Calculated properties

crystal & symmetry & method & calculated lowest direct band-gap energy E_dir [eV] & experimental value \\
\hline
In3AlN4 & Cmmm, No. 65 & GW (G₀W₀@PBE) & 0.831 & - \\
Cu2O & Pn-3m & GW (G₀W₀@PBE) & 1.005 & band gap 2.2 eV (direct) \\